| formula | space group | system | method | remark | result |
|---|---|---|---|---|---|
| a Ge dangling bond (backed by two Ge and one O) with Sb in place of the Ge near the interface of GeO2 on Ge(001) | - | 0.8 Å into the Ge from interface 1 | r2SCAN | one site in one model; one charge is only metastable; the same calculation in HSE06 missed its lab check | energy of the +1/0 charge transition level above the valence-band maximum of germanium -1.36 eV |
| amorphous In-Ga-Zn oxide (In:Ga:Zn = 1:2:1) | - | O atom (bonded to 2 In and 2 Ga; 3.54 Å from the defect) at an O vacancy holding two H (charge +2; as one H on metal and a hydroxyl; the missing O was bonded to 2 In, 1 Ga and 1 Zn; nearest metals Zn at 2.0 Å, In at 2.2 Å, In at 2.3 Å, Ga at 2.5 Å and In at 3.4 Å) | HSE06 on r²SCAN geometries | such values missed their lab check; a learned potential made the glass | NQCC C_Q for ¹⁷O 2.32 MHz |
| cubic gallium(III) phosphide | - | Au_Ga | DD-RSH-CAM | may be too deep | zero-phonon transition energy for hole capture by the q = -2 defect 1.21 eV; lattice relaxation energy for hole capture by the -2 charge state 0.15 eV; average phonon energy for hole capture in charge state -2 31 meV; lower bound on the electron–phonon coupling strength (Huang–Rhys S) for hole capture at defect charge -2 4.9; classical barrier for nonradiative hole capture in charge state -2 1.83 eV; PL band maximum ħω_max for radiative capture of a VBM hole in charge state -2 1.06 eV |
| aqueous reaction HOCl + H16OSi10 (SMILES O[SiH]1[SiH]2[SiH2][SiH]3[SiH2][SiH]([SiH2]2)[SiH2][SiH]1[SiH2]3) → HCl + H16O2Si10 (SMILES O[Si]1(O)[SiH]2[SiH2][SiH]3[SiH2][SiH]([SiH2]2)[SiH2][SiH]1[SiH2]3) | - | undissociated solutes at 1 mol L⁻¹ in pure water, no explicit solvent molecules | DLPNO-CCSD(T)/CBS//B3LYP-D4 plus ωB97M-V/SMD solvation | checked against only a few measurements | free energy of reaction ΔGr (T = 25 °C) -351.3 kJ/mol |
| Ru (ruthenium metal) | P6_3/mmc, no. 194 | cleavage through a sheet of V on Ru sites in the (0001) plane, V coverage 3.95 atoms nm⁻² or 1 per 4 primitive 1×1 cells, no net cell charge, cleavage through a 2.13 Å interlayer gap | PBEsol on rescaled r²SCAN geometries | not checked against measurements; may be of another magnetic state | rigid ΔW_sep per V atom (doped minus pure crystal) 0.10 eV; critical stress σc for rigid cleavage, estimated at the r²SCAN peak-stress opening 41.9 GPa; relative change in peak traction compared with the pure crystal, estimated at the r2SCAN peak opening -0.4 % |
| O at the Σ3 (112)[1-10] symmetric tilt grain boundary (coherent twin) in bcc W | - | interstitial, 2.71 solute atoms per nm² | LAK + Landauer transport | the same calculation in r2SCAN missed its lab check on pure metals' clean boundaries; may not be converged | additional specific resistance due to the solute 0.2 fΩ m²; area-normalized resistance 1.30 fΩ m²; electron reflection coefficient R (mean) 48.8 %; conductance per area from the Landauer formula 0.3742 ×10¹⁵ S/m² |
| polar orthorhombic (Pca21) Hf0.5Zr0.5O2 with Sr on 3.12% of the cation sites and compensating vacancies on 1.56% of the O sites | - | (111) film at -2% biaxial strain, one quasi-random Zr16Hf15SrO63 cell, uniform polarization reversal with oxygen crossing the cation planes, through Pbcm | HSE06 on r²SCAN+rVV10 geometries | not checked against measurements | switching barrier Eb 156.2 meV per formula unit |
| Pt(CH3)(OH)(CO)2···H2O precursor complex on the gas-phase protolysis pathway to Pt(OH)2(CO)2 + CH4 | - | spin multiplicity 1 | ωB97X-D3(BJ) | - | S − ΣS(free reactants) at 298 K, 1 bar -126.6 J/(mol K); Hirshfeld group charge Q of the atoms originating from the first reactant 0.09 e |
| reaction Al(EtCp)Cl2* → Al(EtCp)Cl* + Cl* on Al/Co-terminated CoAl(110) | - | - | harmonic transition-state theory on rev-vdW-DF2 | this method missed its lab check on barriers; an adsorbate's ring lies on the surface, and has nearly left its metal | log10(kf/s⁻¹) at 200 °C 11.8; log10(kf/s⁻¹) at 300 °C 11.9; log10(kf/s⁻¹) at 400 °C 12.0; log10 of the backward rate constant in site⁻¹ s⁻¹ at 300 °C and unit coverages 10.2 |
| TaB2 | P6/mmm | O migration by the interstitial mechanism, in the slowest direction, along [001] | r²SCAN+rVV10 + harmonic transition-state theory on rescaled r²SCAN geometries and vibrations | not checked against measurements; the real crystal is probably full of vacancies, unlike this ideal one; a lower path may have been missed; most of the impurity would be trapped at vacancies, so a measured diffusivity would be lower | log₁₀ D (D in m²/s) at 100 °C -24.0; log₁₀ D (D in m²/s) at 400 °C -16.1; log₁₀ D (D in m²/s) at 800 °C -12.4; diffusion Ea (local Arrhenius slope, 400 °C) 1.33 eV; log10 D0 (D0 in m²/s, T = 400 °C) -6.1 |
| hydroxylated (101) face of α-cristobalite (SiO2) bearing 4.9 Q³ silanols per nm² | - | etch step (*CH2)2(*O)SiF + HF(g) + H2O(g) → (*CH2)2SiF2 + *OH + H2O(g) (HF breaking the Si-O back bond, with H2O as the proton's relay; CH2 in place of two of the site's O neighbours), in-plane cell area of 1.63 nm² | HSE06-D3(BJ)//r²SCAN+rVV10 | - | calculated Eg of the thin slab before reaction, surface states included 7.10 eV; slab HOMO energy vs. vacuum before the reaction step -8.38 eV; lowest unoccupied level of the slab relative to the vacuum level before reaction -1.28 eV; calculated thin-slab band gap including surface states after the reaction step and removal of any gaseous product 7.22 eV; highest occupied orbital energy ε_HOMO of the slab relative to E_vac (post-step, any volatile product removed) -8.58 eV; bottom of the slab's unoccupied states relative to vacuum at the end of the step, with any evolved gas removed -1.36 eV |
| gaseous AsCl2(OiPr) | - | name: dichloro(isopropoxy)arsine | ωB97M-V//ωB97X-D3(BJ) | - | As(4p) character of the attached electron's orbital at the anion's equilibrium geometry 73 %; Cl(3p) character of the attached electron's orbital at the anion's equilibrium geometry 18 %; O(2p) character of the attached electron's orbital at the anion's equilibrium geometry 5 %; root-mean-square (RMS) radius of the orbital occupied by the extra electron in the geometry-optimized anion 1.8 angstrom |
| uncovered (111) face of iridium | - | band of the antisymmetric Pt-C stretch of CH3 bonded to Pt (one mode per cell) at the reacting site after the step Pt(MeCp)Me3 → Pt(MeCp)Me2* + Me*, simulation cell of 1.0 nm² | PBEsol | such values missed their lab check in r2SCAN+rVV10; other bonds also changed, which the equation doesn't show; the product may have lower forms | harmonic vibrational wavenumber ν̃ 506 cm⁻¹ |
| O vacancy holding one H in amorphous In-Sn oxide (In:Sn = 5:1) | - | - | DD-PBE0 | a learned potential made the glass; not checked against measurements; in r2SCAN it would probably ionise first at some sites | site-to-site standard deviation of the minimum single-hop barrier from metal-bound H to a hydroxyl, q = +1 0.42 eV |
| perovskite cell of 8 BaZrO3 units with co-substitution of 1 Ba by Na and 1 O by F | - | lowest-energy configuration found, zero stress, Amm2, pseudocubic axes a ≤ b ≤ c, single domain at 0 K, clamped strain | r²SCAN+rVV10 with PBEsol's Born charges and ε∞ | this method missed its lab check; a very soft mode makes the permittivity uncertain along one axis | mean static relative permittivity 59.2; static dielectric tensor component εaa 59.1; b-axis static dielectric constant 59.1; static k value in the c direction 59.3 |
| monoclinic zirconium oxide | - | H_i–Cl_O complex, charge -1, spin 1/2, on the O site with 3 Zr at a mean 2.09 Å, about C1 symmetry, nucleus: Zr with 7 O at 2.05 to 2.34 Å and 1 Cl at 3.28 Å, 4.02 Å from the atom with the most spin | PBEsol on HSE06 geometries | hardly checked against measurements for such a metal; the orbital term is left out, and may be large; the isotropic part lacks core polarization | b(⁹¹Zr) (axial hf coupling, A∥ = a + 2b) 1.40 MHz |